Computed values

crystal  symmetry  system  method  remark  total magnetic moment per atom [Bohr magnetons per atom]
Cr3ReSi4  R3  -  LAK  doubtful  0.67
MoTiTe4  No. 123  +1.5% equibiaxial strain in (001)  WC  -  0.42
AgVTiO4  No. 63  -  PBE+U  -  0.00
FeBrCl  No. 129  -  optB86b-vdW  -  1.33